At the HSE06 hybrid DFT level, a N interstitial defect in IGZO (InGaZnO₄) in P2/m, No. 10 (ordered cations, ground-state configuration in each charge state) (remark: not checked against measurements) shows a relaxation volume (charge 0) of 12.3 Å³.